Simulation summary

*RuO3 → *RuO2 + *O on Ru(0001) predosed with silicon to 15.7 atoms nm⁻², in-plane cell area 1.02 nm² by harmonic transition-state theory on r2SCAN+rVV10//rev-vdW-DF2 (remark: the same calculation in rev-vdW-DF2 missed its lab check on clean surfaces' barriers; the barrier may be far too high, as the path may not begin at the reactant's lowest pose; the layer is metastable; only an estimate, as no saddle converged) => log10 of the reverse reaction rate per site in s⁻¹ at unit coverages and 300 °C -1.0, log10 of the fraction of gas-phase collisions with the surface that lead to reaction at 300 °C 0.0